DFT results

* orthorhombic Cs2AgInBr3Cl3 (space group Fmm2): DFT (PBEsol) electron effective mass 0.20 m_e
* CsGaS2-mC16: rev-vdW-DF2 electron effective mass 0.31 m_e
* tetragonal Ti2SnSiO8 (space group I-4m2): PBE+U+D3(BJ)-ATM electron effective mass 1.26 m_e
* monoclinic In2Al5Ga3Sb10 (space group Pm): DFT (PBEsol) (remark: doubtful: the gap is so narrow that the bands may be inverted) electron effective mass 0.12 m_e
* Sn4S5Se3 (space group R3m): DFT (PBE) electron effective mass 0.37 m_e
* monoclinic YInGa3Al3N8 (space group Pm): DFT (PBEsol) electron effective mass 0.22 m_e
* triclinic Mg2H4MoWO10 (space group P1): DFT (PBE) (remark: doubtful) electron effective mass 5.02 m_e
* monoclinic Ga4SeS3 (space group Cm), freestanding sheet, 1 layer: PBE+D3(BJ) electron effective mass 0.21 m_e